DFT results

r2SCAN meta-GGA gives RbTi$_{5}$O$_{8}$ in No. 12 (remark: the magnetic order is undecided) a maximum local magnetic moment of 0.56 Bohr magnetons, a magnetisation μ$_{0M}$ of 0.07 T and an energy of the lowest non-ferromagnetic order relative to the ferromagnetic state of 0.0 meV per magnetic atom.
r²SCAN+D4 gives Th$_{2}$C in No. 166 a maximum local magnetic moment of 0.04 Bohr magnetons, a magnetisation μ$_{0M}$ of 0.02 T and an absolute value of the spin polarization at E$_{F}$ of 7 %.
r²SCAN+U+rVV10 gives Co$_{3}$Mn$_{4}$O$_{14}$ in No. 136 a maximum local magnetic moment of 2.47 Bohr magnetons, a magnetisation μ$_{0M}$ of 0.06 T and an absolute value of the spin polarization at E$_{F}$ of 61 %.
r2SCAN meta-GGA gives Nd7Sc8ThO24 in Pm (remark: 4f moments left out; the magnetic order is undecided) a maximum local magnetic moment of 0.13 Bohr magnetons, a magnetisation μ$_{0M}$ of 0.02 T and an absolute value of the spin polarization at E$_{F}$ of 46 %.
r²SCAN+U+rVV10 gives CuO (copper monoxide) in No. 2 a maximum local magnetic moment of 0.65 Bohr magnetons, a magnetisation μ$_{0M}$ of 0.06 T and an energy of the lowest non-ferromagnetic order relative to the ferromagnetic state of -51 meV per magnetic atom. In the lab, CuO (C2/c) shows an ordered moment of 0.65 μB (for Cu).
r2SCAN meta-GGA gives CuTiTeO$_{6}$ in No. 5 a maximum local magnetic moment of 0.71 Bohr magnetons, a magnetisation μ$_{0M}$ of 0.00 T and an energy of the lowest non-ferromagnetic order relative to the ferromagnetic state of -13 meV per magnetic atom.
r²SCAN+U predicts that K$_{18}$Ni$_{10}$Sn$_{11}$O$_{40}$ in No. 1 has a maximum local magnetic moment of 1.71 Bohr magnetons.
r²SCAN+U predicts that LiBiNi$_{30}$O$_{32}$ in No. 123 has a maximum local magnetic moment of 1.67 Bohr magnetons, a magnetisation μ$_{0M}$ of 0.00 T and an energy of the lowest non-ferromagnetic order relative to the ferromagnetic state of -100 meV per magnetic atom.
r2SCAN meta-GGA gives Y$_{10}$Rh$_{3}$Pd$_{27}$ in No. 87 a maximum local magnetic moment of 0.47 Bohr magnetons, a magnetisation μ$_{0M}$ of 0.03 T, an absolute value of the spin polarization at E$_{F}$ of 21 % and an energy of the lowest non-ferromagnetic order relative to the ferromagnetic state of 5 meV per magnetic atom.
r2SCAN meta-GGA gives NaCa$_{3}$Zr$_{4}$N$_{8}$ in No. 166 (remark: the magnetic order is undecided) a maximum local magnetic moment of 0.12 Bohr magnetons, a magnetisation μ$_{0M}$ of 0.04 T and an absolute value of the spin polarization at E$_{F}$ of 49 %.
r2SCAN meta-GGA gives Fe$_{2}$OsAlGe$_{2}$ in No. 107 a maximum local magnetic moment of 2.60 Bohr magnetons, a magnetisation μ$_{0M}$ of 0.00 T, an absolute value of the spin polarization at E$_{F}$ of 0.00 % and an energy of the lowest non-ferromagnetic order relative to the ferromagnetic state of -4 meV per magnetic atom.
HSE06 hybrid DFT gives Sr$_{2}$TiVO$_{6}$ in No. 139 a maximum local magnetic moment of 0.75 Bohr magnetons, a magnetisation μ$_{0M}$ of 0.00 T and an energy of the lowest non-ferromagnetic order relative to the ferromagnetic state of -15 meV per magnetic atom.